{"compound": "tetragonal Sr2TiPbO6", "space_group": "P4/mmm, No. 123", "system": "at a pressure of 5 GPa", "method": "DFT-PBEsol", "volume change [%]": -2.971}